Simulation summary

Q: What does HSE06 ΔSCF on r2SCAN+rVV10 geometries give for a surface Al atom (bonded to 3 N, and to Cl of the adsorbate; 1.5 Å below the adsorbate-free surface's top heavy atom) beside reacted SiH2Cl2 (split into ClFH2Si (with F from the slab, with no bond to the surface) and Cl (on Al)) on AlN(10-10), with one F on each top Al and one H on each top N (θ = 1.08 nm⁻²) (remark: its lab check passed, but had no case like this; its calibration, in a metal, may not carry over; other products may be lower)?
A: The Al 2p3/2 core-level binding energy (CLBE, from the surface's pre-adsorption vacuum level, aligned to one measured peak) is 80.39 eV.